YMnTeO6 (C2/c); r2SCAN+U; electric field gradient V_zz at Y: -6.09 ×10²¹ V/m²; yttrium electric field gradient (EFG) asymmetry parameter: 0.26; electric field gradient V_zz at Mn: -5.41 ×10²¹ V/m²; manganese electric field gradient (EFG) asymmetry parameter: 0.39; absolute value of eQV_zz/h at the manganese nucleus: 43.1 MHz; highest nuclear quadrupole resonance frequency of manganese: 12.6 MHz
Ca3Zn8Al (R3m); r²SCAN; electric field gradient V_zz at Al: -0.57 ×10²¹ V/m²; aluminum electric field gradient (EFG) asymmetry parameter: 0.00; absolute value of eQV_zz/h at the aluminum nucleus: 2.03 MHz; highest nuclear quadrupole resonance frequency of aluminum: 0.610 MHz
Sr2Pd3Ge (R-3m); r²SCAN; electric field gradient V_zz at Sr: 2.32 ×10²¹ V/m²; strontium electric field gradient (EFG) asymmetry parameter: 0.00; absolute value of eQV_zz/h at the strontium nucleus: 17.1 MHz; highest nuclear quadrupole resonance frequency of strontium: 2.85 MHz; electric field gradient V_zz at Pd: -7.80 ×10²¹ V/m²; palladium electric field gradient (EFG) asymmetry parameter: 0.25
Ca2CoRu3Ge4 (P-4m2); r²SCAN; electric field gradient V_zz at Ca: -2.98 ×10²¹ V/m²; calcium electric field gradient (EFG) asymmetry parameter: 0.10; absolute value of eQV_zz/h at the calcium nucleus: 2.94 MHz; highest nuclear quadrupole resonance frequency of calcium: 0.630 MHz; electric field gradient V_zz at Co: -1.26 ×10²¹ V/m²; cobalt electric field gradient (EFG) asymmetry parameter: 0.21
FrNpS2 (P63/mmc); r2SCAN+rVV10; electric field gradient V_zz at Fr: -41.1 ×10²¹ V/m²; francium electric field gradient (EFG) asymmetry parameter: 0.00; electric field gradient V_zz at S: 0.75 ×10²¹ V/m²; sulfur electric field gradient (EFG) asymmetry parameter: 0.09; absolute value of eQV_zz/h at the sulfur nucleus: 1.26 MHz; highest nuclear quadrupole resonance frequency of sulfur: 0.632 MHz
nickel diselenite (C2/c); r2SCAN+U+rVV10; electric field gradient V_zz at Ni: 14.2 ×10²¹ V/m²; nickel electric field gradient (EFG) asymmetry parameter: 0.07; absolute value of eQV_zz/h at the nickel nucleus: 55.8 MHz; highest nuclear quadrupole resonance frequency of nickel: 27.9 MHz; electric field gradient V_zz at Se: -41.0 ×10²¹ V/m²; selenium electric field gradient (EFG) asymmetry parameter: 0.51
CsRbCdGe (Amm2); r²SCAN; electric field gradient V_zz at Cs: -5.58 ×10²¹ V/m²; cesium electric field gradient (EFG) asymmetry parameter: 0.03; absolute value of eQV_zz/h at the cesium nucleus: 0.463 MHz; highest nuclear quadrupole resonance frequency of cesium: 0.099 MHz; electric field gradient V_zz at Rb: -2.48 ×10²¹ V/m²; rubidium electric field gradient (EFG) asymmetry parameter: 0.07
Ba2Pt2In (C2/c); r²SCAN; electric field gradient V_zz at Ba: -12.2 ×10²¹ V/m²; barium electric field gradient (EFG) asymmetry parameter: 0.98; absolute value of eQV_zz/h at the barium nucleus: 69.6 MHz; highest nuclear quadrupole resonance frequency of barium: 40.0 MHz; electric field gradient V_zz at In: -4.13 ×10²¹ V/m²; indium electric field gradient (EFG) asymmetry parameter: 0.24